Computed values

At the r2SCAN level, Rh→Al substitution (Rh in place of Al) at the Σ3 (112)[1-10] symmetric tilt GB in CsCl-structure RhAl (most stable position, 1 antisite/0.87 nm²) shows a nearest-neighbor Rh-Al distance from the antisite atom of 2.34 angstrom, a minimum Rh-Rh interatomic distance measured from the antisite atom of 2.63 angstrom, a Bader charge of the Rh antisite of -0.94 e and a Voronoi volume at the Rh antisite site of 14.3 Å³.